{"formula": "C8H5ClN4", "sg": "P-1", "case": "at 1.5 GPa", "xc": "rVV10", "hole eff. mass (directional harmonic avg.) [m₀]": 2.157}
{"formula": "PbCaCl4", "sg": "C2/m", "xc": "r²SCAN-L", "remark": "doubtful", "hole eff. mass (directional harmonic avg.) [m₀]": 1.031}
{"formula": "InAl2B2Sb4P", "sg": "Imm2", "case": "on the lattice of InAl2B2Sb4As", "xc": "vdW-DF-C09", "hole eff. mass (directional harmonic avg.) [m₀]": 0.155}
{"formula": "SiSe2 (silicon(IV) selenide)", "sg": "P-3m1", "case": "+1.5% biaxial strain in the (0001) plane", "xc": "r²SCAN+D3(BJ)", "hole eff. mass (directional harmonic avg.) [m₀]": 0.423, "total energy per atom referenced to zero strain [meV per atom]": 5.962, "average of the two in-plane principal stresses (tension taken as positive) [GPa]": 2.877}